DFT results

| formula | space group | theory | remark | result |
|---|---|---|---|---|
| CaNbNO2 | P4mm | TASK | doubtful | harmonic average of the effective mass of holes over crystal directions 0.659 mₑ |
| BaGaAlS4 | P4/nbm | HLE16 | - | harmonic average of the effective mass of holes over crystal directions 1.137 mₑ |
| RbScO2 | P4/nmm | LAK | - | harmonic average of the effective mass of holes over crystal directions 2.053 mₑ |
| KAuH3 | I4/mmm | PBEsol | - | harmonic average of the effective mass of holes over crystal directions 0.186 mₑ; Voigt–Reuss–Hill shear modulus 15.04 GPa; VRH-averaged elastic modulus E 36.55 GPa; stiffness matrix element C11 40.25 GPa; stiffness matrix element C12 9.28 GPa; stiffness matrix element C13 12.18 GPa |